First-principles data

Crystal & Space group & Functional & Remark & Formation energy referenced to the Fm$\bar{3}$m phases of TaC and MoC [meV/atom] \\
\hline
C$_4$Mo$_3$Ta & Pm$\bar{3}$m & hybrid DFT (HSE06) & doubtful: it includes the strain energy of another functional's geometry & 1.922 \\
C$_4$MoTa$_3$ & Pm$\bar{3}$m & hybrid DFT (HSE06) & doubtful: it includes the strain energy of another functional's geometry & 13.96 \\
TaMoC2 & P4/mmm & DFT (r2SCAN) & doubtful & -1.662 \\